First-principles data

gaseous Co(OAc)⁻ (quartet, rearranged, anion of: (acetato)cobalt) was studied in ωB97X-D3(BJ), where its shortest Co-O distance equals 2.003 Å. gaseous CoO(OH)⁺ (quartet, cation of: hydroxooxocobalt) was studied in ωB97X-D3(BJ) (remark: a ground state's spin is unsure), where its shortest Co-O distance (center to ligand) equals 1.677 Å, its longest Co-O distance (center to ligand) equals 1.693 Å and its O-Co-O angle equals 179 degrees.